DFT results

At the DFT (PBEsol) level, the Hᵢ defect in zinc-blende GaSb (net charge -1 e) (remark: from a small supercell, whose images affect the defect strongly; the host's gap nearly or wholly closes in this functional) shows an on-site force constant of H along the softest direction of 1.3 eV/Å², an on-site IFC of H (intermediate axis) of 1.3 eV/Å² and an on-site force constant of H along the stiffest direction of 8.7 eV/Å².